Simulation summary

Task: estimate the r²SCAN result for an O atom (bonded to 3 In; 3.93 Å from the defect) at interstitial H (charge -1; as a hydroxyl; nearest metals In at 2.3 Å, Zn at 2.5 Å, In at 2.6 Å, Zn at 2.8 Å and In at 2.9 Å) in amorphous mixed oxide of indium, gallium and zinc in the atomic proportions 4:2:3 (remark: such values missed their lab check; a learned potential made the glass; metals trap two of the electrons, and in HSE06 such forms are almost never as stable as charge +1; includes a lasting rearrangement of the glass).
Answer: quadrupole coupling C_Q of ¹⁷O 3.68 MHz and field-gradient asymmetry η 0.46

Task: estimate the r²SCAN ΔSCF result for a Zn atom (neighbours O at 1.94, 1.95, 1.96 and 2.09 Å; nearest metal Zn at 2.91 Å; 2.46 Å from the defect) at interstitial H (charge +1; as a hydroxyl; nearest metals Zn at 2.4 Å, Zn at 2.5 Å, Zn at 2.5 Å, Zn at 2.6 Å and Zn at 2.7 Å) in amorphous InZnO_x (In/Zn = 1/5) (remark: not checked against measurements; a learned potential made the glass; includes a lasting rearrangement of the glass; without the cell's charged background, about 0.2 eV higher per unit of positive charge).
Answer: core-level Zn 2p binding-energy shift (relative to its element's mean in the defect-free film) 0.09 eV

Task: estimate the r²SCAN on r²SCAN+rVV10 geometries result for a Cl atom (bonded to Si) of intact adsorbed SiCl4 on bare Rh(111) slab (areal coverage of 1.01 per square nanometer) (remark: at best metastable, as a reacted form is lower; a charge-transfer final state, so the main line may lie higher).
Answer: Bader charge of Cl (with the core hole, counting its charge) -0.11 e and adsorbate's gain of Bader electrons with the core hole (which overstates the charge transfer) 0.70

Q: What does HISS give for a pair made of a monovacancy and a fluorine interstitial (Va_Ge–F_i) in diamond-cubic germanium (spin state with total moment 0 μB for defect charge +1 and 1 μB for defect charge 0) (remark: such values missed their lab check)?
A: The relaxation energy (charge +1, from the geometry of charge 0) is 0.20 eV, the Huang Rhys factor (charge +1, from the geometry of charge 0) is 17, the effective phonon energy (charge +1, along the +1/0 configuration coordinate) is 12 meV, the relaxation energy (charge 0, from the geometry of charge +1) is 0.15 eV, the Huang Rhys factor (charge 0, from the geometry of charge +1) is 13 and the effective phonon energy (charge 0, along the +1/0 configuration coordinate) is 11 meV.

Q: What does GGA-PBEsol give for (Dy, F) co-doped rutile TiO2 with 1 Dy replacing Ti and 1 F replacing O in 8 formula units (most stable configuration found, cell and ions fully relaxed, Cm symmetry, ideal rutile axes (a ≤ b)) (remark: the same calculation in PBEsol on the r2SCAN+rVV10 structure missed its lab check)?
A: The optical permittivity along a is 5.98, the optical permittivity along b is 5.98 and the optical permittivity along c is 6.81.

Task: estimate the HSE06 on r²SCAN geometries result for an O atom (bonded to 2 Ga and 1 Zn; 3.92 Å from the defect) at interstitial H (charge -1; as a hydroxyl; nearest metals Ga at 2.2 Å, Zn at 2.4 Å, Ga at 2.4 Å, In at 2.9 Å and Ga at 3.0 Å) in InGaZnO4 (amorphous) (remark: such values missed their lab check; a learned potential made the glass; metals trap two of the electrons, and in HSE06 such forms are almost never as stable as charge +1; includes a lasting rearrangement of the glass).
Answer: quadrupole coupling C_Q of ¹⁷O 5.64 MHz

Task: estimate the rev-vdW-DF2 result for CH2NH2 adsorbed on Cu(111) (remark: this method missed its lab check).
Answer: formation energy (against CH4(g), NH3(g) and H2(g)) 1.34 eV

Q: What does r²SCAN+rVV10 on rev-vdW-DF2 geometries give for an ordered monolayer of the thiol C12H10S (R-SH → RS* + ½ H2, R = biphenyl-4-yl) on adsorbate-free Ru(0001) surface (3.17 molecules/nm², 1 per cell) (remark: not checked against measurements)?
A: The reaction energy per molecule (from the uncoated surface and the gas, negative if favourable) is -3.03 eV and the work function of the uncoated surface is 5.17 eV.